Calculated properties

At the DFT-r2SCAN level, FeBiO3 in Pm-3m shows a formation energy of -1.21 eV/atom.
At the PET-OMat-S+D3(BJ) (machine-learned potential) level, In<sub>4</sub>Te<sub>2</sub>SeS in P3m1, trigonal shows a Voigt–Reuss–Hill shear modulus of 12.75 GPa, a VRH Young's modulus of 33.04 GPa, an elastic constant C<sub>11</sub> of 56.45 GPa, an elastic constant C<sub>12</sub> of 21.00 GPa, an elastic constant C<sub>13</sub> of 13.31 GPa and an elastic constant C<sub>33</sub> of 39.97 GPa.